Calculations on (Be, Ti)-codoped w-AlN with Be on 8.33% and Ti on 8.33% of cation sites (zero pressure, one Al<sub>40</sub>Be<sub>4</sub>Ti<sub>4</sub>N<sub>48</sub> SQS, single-domain state) with PBEsol (remark: not checked against measurements) yield a stiffness coefficient C11 of 355 GPa, a stiffness coefficient C12 of 138 GPa, a stiffness coefficient C13 of 117 GPa, a stiffness coefficient C33 of 303 GPa and a stiffness coefficient C44 of 105 GPa.
Calculations on polar orthorhombic (Pca21) HfO2 with Dy on 12.5% of the cation sites and compensating vacancies on 3.12% of the O sites (stress-free, one quasi-random Hf28Dy4O62 cell, single domain, axis 1 the long one and 3 along the polarization as counted from fluorite) with r2SCAN (remark: not checked against measurements) yield a stiffness coefficient C11 of 336 GPa, a stiffness coefficient C22 of 381 GPa, a stiffness coefficient C33 of 386 GPa, a stiffness coefficient C23 of 131 GPa, a stiffness coefficient C13 of 110 GPa and a stiffness coefficient C12 of 141 GPa.
Calculations on Pca2₁ Hf<sub>0.5</sub>Zr<sub>0.5</sub>O<sub>2</sub> with 18.8% Al on cation sites, compensated by vacancies on 4.69% of O sites (no applied stress, random alloy modelled by one Hf<sub>13</sub>Zr<sub>13</sub>Al<sub>6</sub>O<sub>61</sub> SQS, single-domain, axis convention: 1 the longest axis, 3 parallel to P on the fluorite-referenced branch) with r²SCAN+rVV10 (remark: not checked against measurements) yield a stiffness coefficient C11 of 318 GPa, a stiffness coefficient C22 of 343 GPa, a stiffness coefficient C33 of 320 GPa, a stiffness coefficient C23 of 114 GPa, a stiffness coefficient C13 of 90 GPa and a stiffness coefficient C12 of 122 GPa.
With LDA, we obtain for polar orthorhombic (Pca21) Hf0.5Zr0.5O2 with Mg on 3.12% of the cation sites and compensating vacancies on 1.56% of the O sites ((001) film at -2% biaxial strain, one quasi-random Zr16Hf15MgO63 cell, single domain, axis 1 the long one and 3 along the polarization as counted from fluorite) (remark: not checked against measurements) a stiffness coefficient C11 of 445 GPa, a stiffness coefficient C22 of 403 GPa, a stiffness coefficient C33 of 426 GPa, a stiffness coefficient C23 of 158 GPa, a stiffness coefficient C13 of 153 GPa and a stiffness coefficient C12 of 211 GPa.
With HSE06, we obtain for lanthanum- and gadolinium-doped Pca2_1 Hf<sub>0.5</sub>Zr<sub>0.5</sub>O<sub>2</sub> with the two dopants on 3.12% and 3.12% of the cation sites respectively and 1.56% of the O sites vacant for charge compensation (no applied stress, random alloy modelled by one Hf<sub>15</sub>Zr<sub>15</sub>LaGdO<sub>63</sub> SQS, single-domain, axis convention: 1 the longest axis, 3 parallel to P on the fluorite-referenced branch) (remark: not checked against measurements) a stiffness coefficient C11 of 346 GPa, a stiffness coefficient C22 of 381 GPa, a stiffness coefficient C33 of 382 GPa, a stiffness coefficient C23 of 123 GPa, a stiffness coefficient C13 of 102 GPa and a stiffness coefficient C12 of 133 GPa.
Calculations on wurtzite Al<sub>0.67</sub>Sc<sub>0.33</sub>N co-doped with Ca on 2.08% of cation sites and O on 2.08% of anion sites (zero pressure, one Al<sub>31</sub>Sc<sub>16</sub>CaN<sub>47</sub>O SQS, single-domain state) with LDA (remark: not checked against measurements) yield a stiffness coefficient C11 of 302 GPa, a stiffness coefficient C12 of 159 GPa, a stiffness coefficient C13 of 141 GPa, a stiffness coefficient C33 of 174 GPa and a stiffness coefficient C44 of 101 GPa.
With r²SCAN+rVV10, we obtain for (Zn, Ti)-codoped w-Al<sub>0.75</sub>Sc<sub>0.25</sub>N with Zn on 8.33% and Ti on 8.33% of cation sites (zero pressure, one Al<sub>28</sub>Sc<sub>12</sub>Ti<sub>4</sub>Zn<sub>4</sub>N<sub>48</sub> SQS, single-domain state) (remark: not checked against measurements) a stiffness coefficient C11 of 307 GPa, a stiffness coefficient C12 of 149 GPa, a stiffness coefficient C13 of 133 GPa, a stiffness coefficient C33 of 219 GPa and a stiffness coefficient C44 of 96 GPa.
With r²SCAN+rVV10, we obtain for Pca2₁ Hf<sub>0.5</sub>Zr<sub>0.5</sub>O<sub>2</sub> with 6.25% Sr on cation sites, compensated by vacancies on 3.12% of O sites (film orientation (001), biaxial strain -2%, alloy model: one Hf<sub>15</sub>Zr<sub>15</sub>Sr<sub>2</sub>O<sub>62</sub> SQS, domain state: single, tensor axes: 1 = long axis, 3 = P direction from the fluorite reference) (remark: not checked against measurements) a stiffness coefficient C11 of 406 GPa, a stiffness coefficient C22 of 338 GPa, a stiffness coefficient C33 of 376 GPa, a stiffness coefficient C23 of 130 GPa, a stiffness coefficient C13 of 135 GPa and a stiffness coefficient C12 of 176 GPa.
Calculations on (Ca, Hf)-codoped w-AlN with Ca on 8.33% and Hf on 8.33% of cation sites (film orientation (0001), -1% biaxial strain, single quasi-random Al<sub>40</sub>Ca<sub>4</sub>Hf<sub>4</sub>N<sub>48</sub> supercell, mono-domain) with r²SCAN+rVV10 (remark: not checked against measurements) yield a stiffness coefficient C11 of 343 GPa, a stiffness coefficient C12 of 150 GPa, a stiffness coefficient C13 of 120 GPa, a stiffness coefficient C33 of 314 GPa and a stiffness coefficient C44 of 96 GPa.
Calculations on gadolinium- and cerium-doped Pca2_1 Hf<sub>0.5</sub>Zr<sub>0.5</sub>O<sub>2</sub> with the two dopants on 6.25% and 3.12% of the cation sites respectively and 1.56% of the O sites vacant for charge compensation (no applied stress, random alloy modelled by one Zr<sub>15</sub>Hf<sub>14</sub>Gd<sub>2</sub>CeO<sub>63</sub> SQS, single-domain, axis convention: 1 the longest axis, 3 parallel to P on the fluorite-referenced branch) with r2SCAN (remark: not checked against measurements) yield a stiffness coefficient C11 of 344 GPa, a stiffness coefficient C22 of 378 GPa, a stiffness coefficient C33 of 377 GPa, a stiffness coefficient C23 of 126 GPa, a stiffness coefficient C13 of 110 GPa and a stiffness coefficient C12 of 136 GPa.
Calculations on Pca2₁ HfO<sub>2</sub> with 6.25% Co on cation sites, compensated by vacancies on 3.12% of O sites (no applied stress, random alloy modelled by one Hf<sub>30</sub>Co<sub>2</sub>O<sub>62</sub> SQS, single-domain, axis convention: 1 the longest axis, 3 parallel to P on the fluorite-referenced branch) with HSE06 (remark: not checked against measurements) yield a stiffness coefficient C11 of 334 GPa, a stiffness coefficient C22 of 385 GPa, a stiffness coefficient C33 of 395 GPa, a stiffness coefficient C23 of 126 GPa, a stiffness coefficient C13 of 98 GPa and a stiffness coefficient C12 of 124 GPa.
Calculations on wurtzite-type Al<sub>0.75</sub>Sc<sub>0.25</sub>N containing Zr at 6.25% of cation sites and charge-balancing cation vacancies at 2.08% of cation sites (film orientation (0001), 0% biaxial strain, single quasi-random Al<sub>32</sub>Sc<sub>12</sub>Zr<sub>3</sub>N<sub>48</sub> supercell, mono-domain) with r2SCAN (remark: not checked against measurements) yield a stiffness coefficient C11 of 302 GPa, a stiffness coefficient C12 of 150 GPa, a stiffness coefficient C13 of 124 GPa, a stiffness coefficient C33 of 219 GPa and a stiffness coefficient C44 of 106 GPa.
Calculations on wurtzite Al0.67Sc0.33N with Mg on 4.17% of the cation sites and O on 4.17% of the anion sites (stress-free, one quasi-random Al30Sc16Mg2N46O2 cell, single domain) with HSE06 (remark: not checked against measurements) yield a stiffness coefficient C11 of 307 GPa, a stiffness coefficient C12 of 150 GPa, a stiffness coefficient C13 of 133 GPa, a stiffness coefficient C33 of 184 GPa and a stiffness coefficient C44 of 106 GPa.
With PBEsol, we obtain for Ce-doped polar orthorhombic ZrO<sub>2</sub> (Pca2₁) with Ce on 3.12% of cation sites (no applied stress, random alloy modelled by one Zr<sub>31</sub>CeO<sub>64</sub> SQS, single-domain, axis convention: 1 the longest axis, 3 parallel to P on the fluorite-referenced branch) (remark: not checked against measurements) a stiffness coefficient C11 of 360 GPa, a stiffness coefficient C22 of 373 GPa, a stiffness coefficient C33 of 360 GPa, a stiffness coefficient C23 of 126 GPa, a stiffness coefficient C13 of 113 GPa and a stiffness coefficient C12 of 146 GPa.
With HSE06, we obtain for w-GaN:In with In at 41.7% of cation sites (zero pressure, one Ga<sub>28</sub>In<sub>20</sub>N<sub>48</sub> SQS, single-domain state) (remark: not checked against measurements) a stiffness coefficient C11 of 296 GPa, a stiffness coefficient C12 of 122 GPa, a stiffness coefficient C13 of 97 GPa, a stiffness coefficient C33 of 317 GPa and a stiffness coefficient C44 of 77 GPa.
With r2SCAN, we obtain for wurtzite GaN with B on 4.17% of the cation sites ((0001) film at +3% biaxial strain, one quasi-random Ga46B2N48 cell, single domain) (remark: not checked against measurements) a stiffness coefficient C11 of 312 GPa, a stiffness coefficient C12 of 88 GPa, a stiffness coefficient C13 of 85 GPa, a stiffness coefficient C33 of 351 GPa and a stiffness coefficient C44 of 103 GPa.
Calculations on Pca2₁ HfO<sub>2</sub> with 6.25% La on cation sites, compensated by vacancies on 1.56% of O sites (film orientation (111), biaxial strain +2%, alloy model: one Hf<sub>30</sub>La<sub>2</sub>O<sub>63</sub> SQS, domain state: single, tensor axes: 1 = long axis, 3 = P direction from the fluorite reference) with PBEsol (remark: not checked against measurements) yield a stiffness coefficient C11 of 262 GPa, a stiffness coefficient C22 of 341 GPa, a stiffness coefficient C33 of 344 GPa, a stiffness coefficient C23 of 106 GPa, a stiffness coefficient C13 of 72 GPa and a stiffness coefficient C12 of 93 GPa.
With r2SCAN, we obtain for wurtzite AlN co-doped with Ti on 2.08% of cation sites and C on 2.08% of anion sites (zero pressure, one Al<sub>47</sub>TiCN<sub>47</sub> SQS, single-domain state) (remark: not checked against measurements) a stiffness coefficient C11 of 401 GPa, a stiffness coefficient C12 of 139 GPa, a stiffness coefficient C13 of 106 GPa, a stiffness coefficient C33 of 373 GPa and a stiffness coefficient C44 of 122 GPa.
Calculations on (Ca, Ti)-codoped w-AlN with Ca on 8.33% and Ti on 8.33% of cation sites (film orientation (0001), +2% biaxial strain, single quasi-random Al<sub>40</sub>Ca<sub>4</sub>Ti<sub>4</sub>N<sub>48</sub> supercell, mono-domain) with PBEsol (remark: not checked against measurements) yield a stiffness coefficient C11 of 292 GPa, a stiffness coefficient C12 of 117 GPa, a stiffness coefficient C13 of 113 GPa, a stiffness coefficient C33 of 221 GPa and a stiffness coefficient C44 of 104 GPa.
Calculations on (Zn, Ti)-codoped w-AlN with Zn on 8.33% and Ti on 8.33% of cation sites (film orientation (0001), 0% biaxial strain, single quasi-random Al<sub>40</sub>Zn<sub>4</sub>Ti<sub>4</sub>N<sub>48</sub> supercell, mono-domain) with PBEsol (remark: not checked against measurements) yield a stiffness coefficient C11 of 347 GPa, a stiffness coefficient C12 of 140 GPa, a stiffness coefficient C13 of 116 GPa, a stiffness coefficient C33 of 304 GPa and a stiffness coefficient C44 of 100 GPa.
Calculations on Ge-doped polar orthorhombic (Pca2_1) ZrO<sub>2</sub> with Ge on 3.12% of the cation sites and uncompensated vacancies on 1.56% of the O sites (no applied stress, random alloy modelled by one Zr<sub>31</sub>GeO<sub>63</sub> SQS, single-domain, axis convention: 1 the longest axis, 3 parallel to P on the fluorite-referenced branch) with r²SCAN+rVV10 (remark: not checked against measurements) yield a stiffness coefficient C11 of 354 GPa, a stiffness coefficient C22 of 357 GPa, a stiffness coefficient C33 of 348 GPa, a stiffness coefficient C23 of 113 GPa, a stiffness coefficient C13 of 98 GPa and a stiffness coefficient C12 of 132 GPa.
With PBEsol, we obtain for wurtzite GaN co-doped with Zn on 2.08% of cation sites and O on 2.08% of anion sites (zero pressure, one Ga<sub>47</sub>ZnN<sub>47</sub>O SQS, single-domain state) (remark: not checked against measurements) a stiffness coefficient C11 of 339 GPa, a stiffness coefficient C12 of 127 GPa, a stiffness coefficient C13 of 93 GPa, a stiffness coefficient C33 of 377 GPa and a stiffness coefficient C44 of 90 GPa.
With PBEsol, we obtain for Pca2₁ Hf<sub>0.5</sub>Zr<sub>0.5</sub>O<sub>2</sub> with 6.25% Sc on cation sites, compensated by vacancies on 1.56% of O sites (film orientation (111), biaxial strain +3%, alloy model: one Hf<sub>15</sub>Zr<sub>15</sub>Sc<sub>2</sub>O<sub>63</sub> SQS, domain state: single, tensor axes: 1 = long axis, 3 = P direction from the fluorite reference) (remark: not checked against measurements) a stiffness coefficient C11 of 233 GPa, a stiffness coefficient C22 of 343 GPa, a stiffness coefficient C33 of 353 GPa, a stiffness coefficient C23 of 99 GPa, a stiffness coefficient C13 of 56 GPa and a stiffness coefficient C12 of 74 GPa.
Calculations on polar orthorhombic HfO<sub>2</sub> (space group Pca2_1) with 3.12% of the cations replaced by Nb and 1.56% of the anions replaced by N (no applied stress, random alloy modelled by one Hf<sub>31</sub>NbO<sub>63</sub>N SQS, single-domain, axis convention: 1 the longest axis, 3 parallel to P on the fluorite-referenced branch) with HSE06 (remark: not checked against measurements) yield a stiffness coefficient C11 of 373 GPa, a stiffness coefficient C22 of 422 GPa, a stiffness coefficient C33 of 418 GPa, a stiffness coefficient C23 of 134 GPa, a stiffness coefficient C13 of 105 GPa and a stiffness coefficient C12 of 139 GPa.
Calculations on polar orthorhombic (Pca21) HfO2 with Yb on 6.25% of the cation sites and compensating vacancies on 1.56% of the O sites (stress-free, one quasi-random Hf30Yb2O63 cell, single domain, axis 1 the long one and 3 along the polarization as counted from fluorite) with HSE06 (remark: not checked against measurements) yield a stiffness coefficient C11 of 364 GPa, a stiffness coefficient C22 of 405 GPa, a stiffness coefficient C33 of 404 GPa, a stiffness coefficient C23 of 131 GPa, a stiffness coefficient C13 of 107 GPa and a stiffness coefficient C12 of 142 GPa.
Calculations on (B, Gd)-codoped w-AlN with B on 16.7% and Gd on 16.7% of cation sites (zero pressure, one Al<sub>32</sub>B<sub>8</sub>Gd<sub>8</sub>N<sub>48</sub> SQS, single-domain state) with r2SCAN (remark: not checked against measurements) yield a stiffness coefficient C11 of 247 GPa, a stiffness coefficient C12 of 105 GPa, a stiffness coefficient C13 of 111 GPa, a stiffness coefficient C33 of 275 GPa and a stiffness coefficient C44 of 93 GPa.
With LDA, we obtain for wurtzite AlN with Sc on 29.2% of the cation sites (stress-free, one quasi-random Al34Sc14N48 cell, single domain) a stiffness coefficient C11 of 319 GPa, a stiffness coefficient C12 of 156 GPa, a stiffness coefficient C13 of 139 GPa, a stiffness coefficient C33 of 214 GPa and a stiffness coefficient C44 of 102 GPa.
Calculations on wurtzite AlN with Y on 25% of the cation sites (stress-free, one quasi-random Al36Y12N48 cell, single domain) with LDA (remark: not checked against measurements) yield a stiffness coefficient C11 of 283 GPa, a stiffness coefficient C12 of 139 GPa, a stiffness coefficient C13 of 124 GPa, a stiffness coefficient C33 of 251 GPa and a stiffness coefficient C44 of 83 GPa.
Calculations on w-GaN:In with In at 8.33% of cation sites (film orientation (0001), 0% biaxial strain, single quasi-random Ga<sub>44</sub>In<sub>4</sub>N<sub>48</sub> supercell, mono-domain) with LDA (remark: not checked against measurements) yield a stiffness coefficient C11 of 350 GPa, a stiffness coefficient C12 of 136 GPa, a stiffness coefficient C13 of 101 GPa, a stiffness coefficient C33 of 388 GPa and a stiffness coefficient C44 of 91 GPa.
Calculations on Ti-doped polar orthorhombic Hf<sub>0.5</sub>Zr<sub>0.5</sub>O<sub>2</sub> (Pca2₁) with Ti on 18.8% of cation sites (no applied stress, random alloy modelled by one Hf<sub>13</sub>Zr<sub>13</sub>Ti<sub>6</sub>O<sub>64</sub> SQS, single-domain, axis convention: 1 the longest axis, 3 parallel to P on the fluorite-referenced branch) with r2SCAN (remark: not checked against measurements) yield a stiffness coefficient C11 of 181 GPa, a stiffness coefficient C22 of 354 GPa, a stiffness coefficient C33 of 347 GPa, a stiffness coefficient C23 of 101 GPa, a stiffness coefficient C13 of 24 GPa and a stiffness coefficient C12 of 60 GPa.
Calculations on w-AlN:Dy with Dy at 25% of cation sites (zero pressure, one Al<sub>36</sub>Dy<sub>12</sub>N<sub>48</sub> SQS, single-domain state) with r²SCAN+rVV10 (remark: not checked against measurements) yield a stiffness coefficient C11 of 287 GPa, a stiffness coefficient C12 of 133 GPa, a stiffness coefficient C13 of 119 GPa, a stiffness coefficient C33 of 268 GPa and a stiffness coefficient C44 of 85 GPa.
Calculations on wurtzite GaN with Sr on 8.33% of the cation sites and Ti on 8.33% of the cation sites (stress-free, one quasi-random Ga40Sr4Ti4N48 cell, single domain) with r²SCAN+rVV10 (remark: not checked against measurements) yield a stiffness coefficient C11 of 292 GPa, a stiffness coefficient C12 of 131 GPa, a stiffness coefficient C13 of 106 GPa, a stiffness coefficient C33 of 309 GPa and a stiffness coefficient C44 of 78 GPa.